Calculated properties

Task: estimate the r²SCAN+rVV10 result for monoclinic CrOF$_{2}$ (Cc, no. 9).
Answer: density 4.17 g/cc, energy above the lowest-energy combination of other phases 71 meV per atom and cohesive energy E$_{c}$ 4.68 eV per atom

Q: What does PBE give for hexagonal Ca$_{3}$Ni$_{13}$B$_{2}$ (P6/mmm, no. 191)?
A: The ΔH$_{f}$ is -0.24 eV per atom.